Computed values

AuPdSe4 (space group #12) / r2SCAN meta-GGA / E_form: -0.14 eV/atom